Simulation summary

Calculations on the Σ57 (871)[-111] symmetric tilt grain boundary in bcc Mo with GGA-PBEsol (remark: the same calculation in r2SCAN missed its lab check) yield an excess energy of the grain boundary per unit area of 1.546 J/m^2.
With GGA-PBEsol, we obtain for asymmetric Σ3 (552)/(112) tilt boundary about [1$\bar{1}$0] in face-centred cubic aluminum (remark: the same calculation in r2SCAN missed its lab check; sensitive to the k-points) an excess energy of the grain boundary per unit area of 0.198 J/m^2.